{"compound": "TiZrSnS6", "space_group": "Cm", "method": "r2SCAN+rVV10", "CBM effective mass [m₀]": 0.73}